First-principles data

## CaF2MgS (P4mm)
RPA@r2SCAN results
ΔHf: -3.21 eV atom⁻¹

## Y4PdZn2Al (R-3m)
r²SCAN results
V/N: 22.5 A^3/atom

## Lu6P3TeSe2 (C2/m)
HSE06 results
ΔHf: -1.78 eV atom⁻¹

## Mg2NSb (R-3m)
SCAN+rVV10 results
ΔHf: -0.72 eV atom⁻¹

## As2SiSr (I-42d)
r²SCAN results
εs: 17.3

## BaP (P-62m)
HSE03+SOC results
calculated bandgap: 1.08 eV

## KNbO3 (P4mm), -1% uniaxial strain along [001]
r²SCAN results
lowest q = 0 optical phonon frequency ν_opt (minus sign if imaginary): -143.9 cm-1
ε∞ (isotropic average): 5.179
orientationally averaged refractive index in the long-wavelength limit: 2.276
linear birefringence (e-ray index minus o-ray index): -0.195
measured: unstrained KNbO3 (Amm2): electronic permittivity = 4.5 (single crystal, at 1060 nm, square of refractive index at 1.06 um), refractive index = 2.2 (single crystal, at 633 nm); unstrained KNbO3 (orthorhombic, Amm2): size of the birefringence = 0.1323 (single crystal, at 1064 nm)

## In3Al2P3Sb2 (R3m), +2.25% shear strain between [11-20] and [0001]
r²SCAN results
calculated bandgap: 0.00 eV

## O8SiSn3 (P3)
HSE06 results
ρ: 3.236 g/cm³
nearest-neighbor distance averaged over all atoms: 1.790 Å
a-axis lattice constant: 5.550 Å
c-axis length: 9.852 Å
mean bond length at the Si site for 4-fold coordination: 1.618 Å
mean bond length at the Sn site for 4-fold coordination: 1.921 Å

## GaHf2Ni (P4/mmm)
MACE-MPA-0 (machine-learned potential) results
elastic constant C44: 51.52 GPa
polycrystalline Poisson's ratio ν (Hill average): 0.355
longitudinal wave speed cL in a polycrystal: 3.898 km/s
transverse sound velocity vt of the polycrystalline aggregate: 1.848 km/s
Debye temperature from elastic constants: 239.8 K

## C3TaZr2 (Immm)
r²SCAN results
ΔHf: -0.99 eV atom⁻¹

## AgCu2Ni (P4mm)
vdW-DF2 results
remark: doubtful: it relaxed to a cell whose proportions differ from the given one's by over 8%
calculated bandgap: 0.00 eV

## LiRhTe2 (P-3m1)
r2SCAN+rVV10 results
mean density of states in a window of roughly ±0.2 eV centred on EF: 0.220 states/eV per atom
average Fermi velocity: 3.209 10⁵ m/s

## CaCuIn2 (Cmcm), at a pressure of 0.5 GPa
r²SCAN results
distance from In to its farthest first-shell neighbor: 3.486 Å
ΔV/V: -0.863 %

## C2Si2V3W (P3m1), constrained to the V3WAl2C2 lattice
HSE06 results
calculated bandgap: 0.00 eV

## CCu3In (Pm-3m)
vdW-DF3-opt2 results
V/N: 12.9 A^3/atom